r²SCAN gives Nb₆AsSeS₆ (P6̄, hexagonal) a ΔE_f of -1.16 eV/atom.
r²SCAN gives a (310) slab of Y₂Co₃Al₉ (Cmcm, orthorhombic) (spin-unpolarized) a surface energy of 1.70 J/m^2.
r²SCAN predicts that Ca₁₅Hf₂Ti₁₃Tc₂O₄₈ (P1, triclinic) has a ΔE_f of -3.31 eV/atom.
r²SCAN gives Ni₁₂GeSb₃ (P4/mmm, tetragonal) an average volume per atom of 12.2 Å3/atom.
r²SCAN predicts that BiAl(BO₃)₂ (P3̄1c, trigonal) has an average volume per atom of 10.2 Å3/atom.
HSE06 gives pseudowollastonite-type strontium metasilicate a calculated E_g^dir of 6.48 eV.
r²SCAN predicts that hydrogen in an interstitial position in Pd₃AgSn₄ (P6₃/mmc, hexagonal) has a binding energy (BE) of one additional H atom of -0.54 eV, a relaxation volume Ω_rel of an interstitial hydrogen atom of 0.7 Å³ and a change in total magnetic moment of the cell on adding one H atom of 0.00 μ_B.
r²SCAN predicts that Sr₄HfTiGe₂O₁₂ (P3₂21, trigonal) has a shear modulus G of 122 GPa and an elastic modulus of 301 GPa.
r²SCAN+rVV10 predicts that a (001) slab of KIr₄GaAl₂Ge (P4/nmm, tetragonal) has a surface energy of 0.18 J/m^2.
r²SCAN gives Re7MnB16 (P-6m2) a net spin moment of 0.00 μB per atom.
r²SCAN predicts that MgPt (P4/mmm) has a net spin moment of 0.00 μB per atom.
r²SCAN predicts that a (111) slab of PdPtIn₂ (Fm3̄m, cubic) has a surface energy of 0.91 J/m^2.
r²SCAN+rVV10 predicts that Sr₂₄YSi₇O₈ (Pm, monoclinic) has a calculated E_gap of 0.00 eV.
r²SCAN gives strontium orthostannate (Sr₂SnO₄) (Cmce, orthorhombic) a ΔE_f of -2.64 eV/atom.
HSE06 gives MgRe₂N₄ (P6₃/mmc, hexagonal) a calculated E_g^dir of 2.81 eV and a calculated electronic band gap E_g with SOC included of 0.98 eV.
r²SCAN+rVV10 predicts that KGe₃As₃ (C2/m, monoclinic) has a ΔE_f of -0.23 eV/atom.